Simulation summary

| crystal | symmetry | system | method | remark | formation energy [eV] |
|---|---|---|---|---|---|
| ZrV | Pm-3m, cubic | Vac_Zr (q = 0), Zr-rich environment, 32 atoms per supercell | GGA-PBEsol | - | 3.3 |
| TiSn3S4Te4 | R3m | neutral S vacancy (next to 2 Sn and 1 Ti), 24-atom cell, from the pure elements | GGA-PBEsol | - | 1.3 |
| ordered AlTe0.5Se0.125S0.375 | - | V_Al (q = 0) (site 3 of 4) in a sheet, pure-element reservoirs, 32-atom supercell | r²SCAN | - | 1.4 |
| CoNiSi4 | P-1 | neutral Si interstitial, 36-atom cell, from the pure elements | GGA-PBEsol | - | 3.8 |
| InBP2 | R3m, rhombohedral | V_In (q = 0), pure-element reservoirs, 28-atom supercell | GGA-PBEsol | - | -0.2 |
| ordered AlP0.875As0.125 | R3m, rhombohedral | V_Al (q = 0) (site 2 of 8), pure-element reservoirs, 48-atom supercell | GGA-PBE | - | 5.0 |
| AlN | F-43m, cubic | V_N (q = 0), Al-rich environment, 32 atoms per supercell | GGA-PBE | - | 3.0 |
| SnHfS4 | P3m1, trigonal | V_S (q = 0) (site 1 of 4), pure-element reservoirs, 24-atom supercell | r²SCAN | doubtful: it includes the strain energy of another functional's geometry | 1.9 |
| MoSSe | P-6m2, hexagonal | V_Se (q = 0), pure-element reservoirs, 24-atom supercell | r²SCAN+rVV10 | doubtful: it includes the strain energy of another functional's geometry | 2.9 |
| C15 Al2Sr | - | V_Sr (q = 0), Sr-rich environment, 48 atoms per supercell | vdW-DF-cx | doubtful: it includes the strain energy of another functional's geometry | 2.2 |
| ordered Ta0.5Nb0.5N | P31m, trigonal | V_N (q = 0) (next to 3 Nb and 2 Ta), pure-element reservoirs, 36-atom supercell | SevenNet-0 (machine-learned potential) | - | 2.1 |
| ordered InAs0.5Sb0.5 | P-4m2, tetragonal | V_As (q = 0), pure-element reservoirs, 32-atom supercell | GGA-PBE | - | 2.4 |
| ordered Mg2Cd0.5Zn0.5As2 | P1, triclinic | V_As (q = 0) (next to 1 Cd, 4 Mg and 2 Zn), pure-element reservoirs, 30-atom supercell | GGA-PBEsol | - | 2.1 |
| ordered Sn0.5Ge0.5O2 | Cmmm, orthorhombic | V_Ge (q = 0), pure-element reservoirs, 24-atom supercell | GGA-PBEsol | - | 11.8 |
| ordered Cd0.25Mg0.5Zn0.25O | Pm, monoclinic | V_Mg (q = 0) (site 2 of 2), pure-element reservoirs, 32-atom supercell | GGA-PBEsol | - | 8.6 |
| MgH2MoO5 | P-1 | neutral Mg vacancy, 36-atom cell, from the pure elements | PET-MAD-S 1.6+D3(BJ) (machine-learned potential) | - | 9.1 |
| ordered Na0.5Li0.5CuO2 | P-1, triclinic | V_Cu (q = 0) (site 1 of 2), pure-element reservoirs, 24-atom supercell | AM05 | doubtful: it includes the strain energy of another functional's geometry | 4.7 |
| Ta2AgCu3 | P3m1 | neutral Cu-on-Ag antisite, 24-atom cell, from the pure elements | r²SCAN | - | -0.1 |
| A15 Cr3Ge | - | V_Ge (q = 0), Cr-rich environment, 32 atoms per supercell | GGA-PBE | doubtful: it includes the strain energy of another functional's geometry | 2.5 |
| Na6S5O | P31m, trigonal | V_Na (q = 0) (11-fold site), pure-element reservoirs, 36-atom supercell | GGA-PBE | doubtful: it includes the strain energy of another functional's geometry | 2.0 |
| AlGa2N3 | P3m1, trigonal | V_N (q = 0) (site 2 of 6), pure-element reservoirs, 48-atom supercell | GGA-PBEsol | - | 5.7 |
| ordered MgPbS0.5Se1.5 | P1, triclinic | Se_S (q = 0) (next to 2 Mg and 4 Pb), pure-element reservoirs, 32-atom supercell | r²SCAN | - | 0.1 |
| LiInSe2 | Pna21 | neutral Li-on-In antisite, 32-atom cell, from the pure elements | GGA-PBE | - | 1.9 |
| ordered AlP0.5As0.5 | P3m1, trigonal | V_Al (q = 0) (next to 3 As and 1 P), pure-element reservoirs, 36-atom supercell | GGA-PBE | - | 4.0 |
| SnTi3S8 | P-3m1, trigonal | S_i (q = 0), pure-element reservoirs, 36-atom supercell | PBE+D3(BJ) | - | 1.1 |
| Sr2H2ClBr | P4mm | neutral H vacancy, 24-atom cell, from the pure elements | PET-OMat-S (machine-learned potential) | - | 1.5 |
| Ga2CuAgSe4 | I-4, tetragonal | V_Cu (q = 0), pure-element reservoirs, 32-atom supercell | GGA-PBEsol | - | 0.5 |
| 3C-SiC | - | V_C (q = 0), Si-rich environment, 54 atoms per supercell | GGA-PBE | doubtful: it includes the strain energy of another functional's geometry | 3.9 |
| WMoS4 | R3m | neutral W vacancy, 24-atom cell, from the pure elements | LDA | doubtful: it includes the strain energy of another functional's geometry | 6.6 |
| ordered CoGe0.5Si0.5 | P21, monoclinic | V_Co (q = 0) (next to 6 Co, 3 Ge and 4 Si), pure-element reservoirs, 32-atom supercell | PET-OMat-S (machine-learned potential) | - | 1.1 |
| NbTaCN | P3m1, trigonal | N_i (q = 0), pure-element reservoirs, 36-atom supercell | GGA-PBEsol | - | 1.4 |
| HfPtSe4 | P-3m1 | neutral Pt vacancy, 24-atom cell, from the pure elements | optB88-vdW | doubtful: it includes the strain energy of another functional's geometry | 3.2 |